Al5Ti [R-3c, no. 167]
functional: PBEsol
formation energy per atom: -0.21 eV atom⁻¹

ScTaMo4 [F-43m]
functional: HSE06
formation energy per atom: -0.03 eV atom⁻¹

ordered Ti0.5Zr0.5GeAs [P4mm, no. 99]
functional: MACE-MPA-0 (machine-learned potential)
formation energy per atom: -0.66 eV atom⁻¹

Cd4SSe2Te [R3m]
functional: SOGGA11
formation energy per atom: -0.51 eV atom⁻¹

magnesium hexafluorotitanate [Fm-3m, no. 225]
functional: RPA@r²SCAN
formation energy per atom: -3.60 eV atom⁻¹

Br2Cl2HgNa2 [C2, no. 5]
functional: PBEsol
formation energy per atom: -1.23 eV atom⁻¹

ordered LiGaSe1.5S0.5 [C2, no. 5]
functional: PBEsol
formation energy per atom: -0.93 eV atom⁻¹

BaCdLi2Sb2 [C2/m, no. 12]
functional: AM05
remark: doubtful: this method may have relaxed the cell to another structure than the given one
formation energy per atom: -0.65 eV atom⁻¹